PBE predicts that orthorhombic BiSc3O4Se2 in Amm2, orthorhombic (remark: doubtful: the cell and its end members may not have kept one structure) has an energy of mixing from Bi2O2Se and Sc2O2Se in the I4/mmm structure of 31.40 meV/atom.